Calculated properties

[r²SCAN+U+rVV10] rhombohedral MgMnO3 in R-3: V/N = 9.6 Å³ per atom